* tetragonal Fe2MnPd5Pt2 (space group P4mm): PET-OMat-S (machine-learned potential) second-order elastic constant C11 93.62 GPa, second-order elastic constant C12 -84.06 GPa, second-order elastic constant C13 43.15 GPa, second-order elastic constant C33 148.6 GPa, second-order elastic constant C44 86.88 GPa